Computed values

We ran r2SCAN+rVV10 on the etch step (*Si)2SiF2 + HF(g) + H2O(g) → (*Si)SiF3 + *SiH + H2O(g) (HF breaking the Si-Si back bond, with H2O as the proton's relay; once the site has reacted with 1 HF) on H-terminated Si(111) with one H per top-layer Si atom (1.15 nm² cell) and found that its bond length of the newly formed Si–F bond in the product state is 1.59 angstrom and its bond length of the newly formed Si–H bond in the product state is 1.47 angstrom.